Q: What does r²SCAN give for the (10-12) face of BaGa(BO3)F2 in #176 (F (out of OF) termination above O (out of OF) and F)?
A: The position of filled surface states above the valence band edge is 1.64 eV, the surface LUMO depth below the bulk conduction band minimum is 0.23 eV and the average surface stress (f_xx + f_yy)/2 (positive in tension) is -0.2 N/m.

Q: What does r²SCAN give for the (100) face of SrAu3Ge in #129 (half a layer of SrAuGe termination above 2 Au)?
A: The average surface stress (f_xx + f_yy)/2 (positive in tension) is 0.5 N/m.